Computed values

According to GGA-PBEsol, tetragonal BaCuSn2Ge in #107 has a single-crystal elastic constant C33 of 98.08 GPa, a single-crystal elastic constant C44 of 41.16 GPa, a highest Γ-point phonon frequency of the simulation cell of 201.9 cm^-1, an alloy formation enthalpy from the I4mm parent compounds BaCuSn3 and BaCuGe3 of 7.565 meV/atom, a polycrystalline Poisson's ratio ν (Hill average) of 0.267 and a v_L (polycrystal) of 3.863 km/s.

According to GGA-PBEsol, tetragonal ZnSnSb2 in #122 (+1.5% isotropic strain within the (110) plane) has a volume of 31.7 Å³/atom.